yttrium at the Σ3 (111)[1-10] symmetric tilt grain boundary in fcc copper (A = 0.66 nm² per solute) was studied in PBEsol (remark: only its sign in r2SCAN was checked against measurements), where its change in Griffith work of interfacial separation per solute atom (Rice-Wang, negative if embrittling), solute at the energetically preferred site on either fracture surface equals -1.75 eV. Si replacing Al at the θ-CuAl2(001)/WC-type TaN(0001) coincidence interface (Al-terminated CuAl2, Ta-terminated TaN) (areal solute density 1/1.08 nm⁻², commensurate 3:15 surface cells, θ = 15°, ε(TaN) = 0.1%, -3.7%) was studied in RPBE (remark: the same calculation in r2SCAN missed its lab check; an idealized interface, with no sites tried inside the TaN; may depend strongly on the coverage; the conductor would break within itself first; the fracture surfaces are metastable), where its change in ideal work of separation per segregant atom, Rice-Wang thermodynamic model, segregant on the TaN fracture surface (negative if embrittling) equals -0.63 eV. iron at the coincidence-lattice interface of molybdenum (110) with the titanium-terminated (111) face of TiN (areal solute density 1/0.98 nm⁻², commensurate 14:13 surface cells, θ = 0.8°, ε(TiN) = 0.2%, -2.7%) was studied in PBEsol (remark: the same calculation in r2SCAN missed its lab check; an idealized interface, with no sites tried inside the TiN), where its change in Griffith work of interfacial separation per solute atom (Rice-Wang, negative if embrittling), solute on the molybdenum fracture surface equals -0.18 eV. Within RPBE, Cu at the Σ5 (210)[001] symmetric tilt grain boundary in bcc W (one solute atom per 0.90 nm²) (remark: only its sign in r2SCAN was checked against measurements) is found to have a change in Griffith work of interfacial separation per solute atom (Rice-Wang, negative if embrittling), solute at the energetically preferred site on either fracture surface of -0.88 eV. Mg substituting for Co at the coincidence interface of Si-terminated CoSi2(111) with β-Si3N4(0001) (one solute atom per 0.49 nm², matched at 4:1 surface cells, rotated by 0°, Si3N4 strained by -1.2% and -1.2%) was studied in PBEsol (remark: the same calculation in r2SCAN missed its lab check; an idealized interface, with no sites tried inside the Si3N4; depends on the coverage, as the cell is narrow; the fracture surfaces are metastable; includes a transfer of charge that parted faces wouldn't have), where its change in ideal work of separation per segregant atom, Rice-Wang thermodynamic model, segregant on the Si3N4 fracture surface (negative if embrittling) equals -1.04 eV. Within r2SCAN, vanadium at the coincidence-lattice interface between Mo(110) and bcc Ta(110) (one solute atom per 0.63 nm², with Ta strained 1.1% and 1.1% to fit a 9:8 surface-cell match at 19.5° rotation) (remark: this method missed its lab check; an idealized interface, with no sites tried inside the Ta; an atom of the conductor has entered the other material) is found to have a change in Griffith work of interfacial separation per solute atom (Rice-Wang, negative if embrittling), solute on the molybdenum fracture surface of -0.05 eV and a ΔW_sep (solute on the Mo fracture surface) of -0.01 J m⁻². C on a Si site at the Si-terminated CoSi2(111)/N-terminated wurtzite AlN(000-1) coincidence interface (areal solute density 1/1.10 nm⁻², commensurate 9:13 surface cells, θ = 13.9°, ε(AlN) = 0.7%, 0.7%) was studied in RPBE (remark: the same calculation in r2SCAN missed its lab check; an idealized interface, with no sites tried inside the AlN; may depend strongly on the coverage; the conductor would break within itself first; includes a transfer of charge that parted faces wouldn't have), where its change in ideal work of separation per segregant atom, Rice-Wang thermodynamic model, segregant on the AlN fracture surface (negative if embrittling) equals -2.29 eV. Mn_Al substitutional defect at the coincidence-site interface of RuAl(110) and cubic (3C) SiC(111) with Si termination (areal solute density 1/1.64 nm⁻², commensurate 13:20 surface cells, θ = 16.1°, ε(SiC) = 0.8%, -1.3%) was studied in RPBE (remark: the same calculation in r2SCAN missed its lab check; an idealized interface, with no sites tried inside the SiC), where its change in ideal work of separation per segregant atom, Rice-Wang thermodynamic model, segregant on the RuAl fracture surface (negative if embrittling) equals -0.04 eV.